Simulation summary

## Pb₂SO (space group Pmma, no. 51), lattice parameters set to Ba₂SO values
HSE06 results
remark: doubtful: the gap is so narrow that the bands may be crossed or inverted
computed minimum direct band gap: 0.521 eV

## Zr₂Au₂Al₃Ga (space group Fmmm, no. 69)
r2SCAN results
volume: 17.4 Å3/atom

## InPO₄ (space group P6₂22, no. 180)
WC results
computed VBM–CBM gap: 3.22 eV
measured: InPO4 (Cmcm): band gap = 3.8 eV

## cubic CsPbCl₃, biaxial ε_∥ = -1%, (001) plane
r2SCAN results
ΔE vs. the undeformed cell: 1.826 meV per atom
mean in-plane stress (negative in compression): -0.686 GPa

## RbRuS2 (space group C2/c), at 6 GPa
PET-OMat-S (machine-learned potential) results
volume: 22.7 Å3/atom

## La₇O₅F₁₁ (space group C2, no. 5)
PBEsol results
formation enthalpy: -3.98 eV atom⁻¹

## Zn₂SbTi₃O₈ (space group R3̄m, no. 166)
optB88-vdW results
DOS within ~0.4 eV of E_F: 0.369 states/eV per atom

## Co9ZnGa2 (space group P4/mmm)
PBEsol results
DOS within ~0.4 eV of E_F: 1.444 states/eV per atom
spin polarisation near the Fermi level: -73.39 %
largest local spin magnetic moment μ_spin: 1.548 μB